When the band of the bend of OH bonded to Hf (mixed with the bend of OH bonded to Hf and Si; one mode per cell) at the reacting site after the step Hf-O-H* + SiCl4 → Hf-O-SiCl3* + HCl (earlier: HfCl4 binds at O-H and loses Cl as HCl, then H2O replaces the grafted group's Cl with OH, releasing HCl (three times)) on α-cristobalite SiO₂(101) with a single-silanol density of 4.9 nm⁻² (simulation cell of 1.6 nm²) is calculated with rev-vdW-DF2 (remark: not checked against measurements; the product may have lower forms; less sure, as it couples to atoms that were held), the infrared intensity I_⊥ (per cell, field perpendicular to the surface plane) is 7.7 km/mol.